DFT results

Q: What does DFT-PBEsol give for rhombohedral Ca4Ag3Ge (space group No. 166)?
A: The formation energy per atom is -0.40 eV/atom.

Q: What does DFT-PBEsol give for tetragonal La2Mn3ZnSi4 (space group No. 115) (no spin)?
A: The cell volume per atom is 16.5 Å³/atom.

Task: estimate the DFT-r2SCAN result for orthorhombic V6Cu3Ag (space group No. 38) (+2% biaxial strain in the (100) plane).
Answer: calculated energy band gap 0.00 eV

Task: estimate the DFT-PBEsol result for orthorhombic ordered MnAl1.5Ga1.5 (space group No. 21) (-2.4% biaxial strain in the (001) plane).
Answer: maximum distance from Mn to its first-shell neighbors 2.697 Å and (001) out-of-plane strain 1.687 %

Task: estimate the DSH result for monoclinic C (space group No. 12).
Answer: calculated energy band gap 5.19 eV
In the lab, C (diamond, Fd-3m) shows a band gap of 5.3 eV (298 K).

Task: estimate the DFT-HSE06 result for hexagonal VSe (space group No. 194) (+0.8% uniaxial strain along [1-100]) (remark: not the ground state; doubtful).
Answer: calculated energy band gap 1.15 eV

Task: estimate the DFT (LDA) result for C3H7PO2 (space group P-1) (at 3 GPa).
Answer: orientationally averaged effective hole mass (harmonic average) 1.706 m₀

Q: What does DFT-HSE06 give for tetragonal ordered Mg0.25Cd0.5Zn0.25Te (space group No. 111)?
A: The calculated energy band gap is 2.00 eV.